DFT results

formula; symmetry; system; method; remark; result; experiment
ZnSiAsP; I212121; 1 + 1 superlattice; hybrid DFT (HSE06); -; "mass per unit volume 4.081 g/cm³; mean nearest-neighbour distance 2.319 angstrom; lattice parameter along the a axis 5.486 angstrom; lattice constant b 5.530 angstrom; c 10.69 angstrom; average distance from P to its 4 nearest neighbors 2.332 angstrom"; -
IrSnPb; P4/nmm; 1 + 1 superlattice; AM05; -; "reflectance R at λ = 589 nm 62.44 %; RI at 589 nm 2.796; absorption index k at 589 nm 3.920; RI at 193 nm 1.256; absorption index k at 193 nm 2.239"; -
LaPtGaN; P4/nmm; -; DFT (PBEsol); -; ΔHf -1.06 eV per atom; -
Sr2Au; Fm-3m; -; DFT (r2SCAN); -; ΔHf -0.53 eV per atom; -
VGeO2; R-3m; -; DFT (LDA); doubtful: the result may owe much to the strain of another method's geometry; net magnetization 0.42 μB/atom; -
Cr2CN; P-6m2; superlattice with a 1 + 1 repeat; PET-OMat-S (machine-learned potential); -; "Voigt–Reuss–Hill shear modulus 217.9 GPa; aggregate Young's modulus Y (VRH) 530.2 GPa; max. Γ phonon freq. (computed cell) 700.8 cm⁻¹; νH 0.217; polycrystalline longitudinal sound velocity 9.599 km/s; S-wave velocity of the polycrystalline material 5.772 km/s"; -
PtMg3; Pm-3m; -; DFT (r2SCAN); -; density of electronic states g(E) within roughly 0.4 eV on either side of the Fermi level 0.324 states/eV per atom; -
Nb2SeS; Pmm2; 1 + 1 superlattice; SOGGA; -; "density of electronic states g(E) within roughly 0.4 eV on either side of the Fermi level 0.578 states/eV per atom; Voigt–Reuss–Hill shear modulus 99.16 GPa; aggregate Young's modulus Y (VRH) 251.5 GPa; νH 0.268; polycrystalline longitudinal sound velocity 6.392 km/s; S-wave velocity of the polycrystalline material 3.598 km/s"; -
FrKAu2Te2; P-3m1; -; DFT (PBEsol); -; average volume per atom 33.5 Å³ per atom; -
AuAl; P2_1/m; -; DFT (LDA); doubtful: it includes the strain energy of another functional's geometry; ΔHf -0.47 eV per atom; AuAl (phase not stated): formation enthalpy = -77.4 kJ/mol, or -0.401 eV/atom (assumed ordered)
Cs3Rb3TeSe5; P31m; 1 + 1 superlattice; DFT (PBEsol); -; average volume per atom 41.0 Å³ per atom; -
ZrSnSi2O8; P2/c; superlattice with a 2 + 2 repeat; DFT (PBEsol); -; ΔHf -2.69 eV per atom; -
Hf2Zr2C2SeS; P3m1; 2 + 2 superlattice; hybrid DFT (HSE06); -; density of electronic states g(E) within roughly 0.4 eV on either side of the Fermi level 0.161 states/eV per atom; -
V2Ni3Pd3; Pmmn; superlattice with a 2 + 2 repeat; DFT (r2SCAN); -; ΔHf -0.21 eV per atom; -
Ti2GaO; P6_3/mmc; -; DFT (r2SCAN); -; calculated Eg 0.00 eV; -
Ba2Sr2Pt2AuZn; P-6m2; 2 + 2 superlattice; DFT (PBEsol); -; average volume per atom 35.2 Å³ per atom; -
Ag2ScAlO4; P2/c; 2 + 2 superlattice; hybrid DFT (HSE06); -; calculated Eg 3.03 eV; -
Yb2Eu2Bi2O; I4/mmm; superlattice with a 1 + 1 repeat; SevenNet-l3i5 (machine-learned potential); -; ΔHf -1.59 eV per atom; -
NbTaCo3Ag; R3m; -; DFT (r2SCAN); -; ΔHf 0.31 eV per atom; -
Co2PtPdCuSi; P-4m2; superlattice with a 2 + 2 repeat; DFT (r2SCAN); doubtful: it includes the strain energy of another functional's geometry; ΔHf 0.03 eV per atom; -
LaGaSe2; Pmn2_1; -; DFT (r2SCAN); -; average volume per atom 25.0 Å³ per atom; -
PrFeSi2; Cmcm; -; DFT (PBEsol); -; "density of electronic states g(E) within roughly 0.4 eV on either side of the Fermi level 1.806 states/eV per atom; spin polarisation of the electronic states near the Fermi level 68.12 %; highest spin moment of any atom 1.797 Bohr magnetons"; -
LiMgYAg; F-43m; superlattice with a 1 + 1 repeat; hybrid DFT (HSE06); -; calculated Eg 0.00 eV; -
boron monoselenide; -; freestanding sheet, 180°-twisted bilayer with Se in the hollow position; r²SCAN+rVV10; -; E_vac − E_CBM 3.01 eV; -